Computed values

Sr$_3$Pd$_3$Al$_2$ (space group Pnma, No. 62) by r²SCAN → g(E$_F$) 0.38 per eV per atom
KHg$_2$F$_6$ (space group C2/m, No. 12) by r2SCAN+rVV10 → g(E$_F$) 0.29 per eV per atom